DFT results

the aqueous cleavage of the Si-Ge bond of SiF3-Ge(GeH3)3 (a cluster model of SiGe) by OH⁻, 3 further explicit waters, etchant at 1 mol/L, associative path by ωB97M-V/SMD//B3LYP-D4 (remark: this method missed its lab check) → electronic energy of the fourth intermediate relative to the separated reactants (with the bond broken and a new group on the center) -139.3 kJ/mol, electronic energy of the fifth transition state relative to the separated reactants (H transfer) -123.0 kJ/mol, electronic energy of the product complex relative to the separated reactants -227.9 kJ/mol